Computed values

| Formula | Symmetry | Theory | Magnetic moment per atom [Bohr magnetons per atom] |
|---|---|---|---|
| cubic SnNiRe | F-43m, no. 216 | MS-PBEl | 0.80 |